DFT results

crystal & case & functional & remark & log10 of the permeability in mol/(m s Pa) (dilute gas, 200 °C, median over 5 cells) & log10 of the permeability in mol/(m s Pa) (dilute gas, 400 °C, median over 5 cells) & log10 of the permeability in mol/(m s Pa) (dilute gas, 900 °C, median over 5 cells) \\
\hline
bond-switching model of amorphous SiO$_{2}$ at normal density & one CO2 molecule & transition-state theory on rev-vdW-DF2 on r²SCAN+rVV10 geometries & not checked against measurements; the glass is a bond-switching model; uncertain by an order of magnitude or more; a real film may be far more permeable & -24.9 & -22.2 & -19.4 \\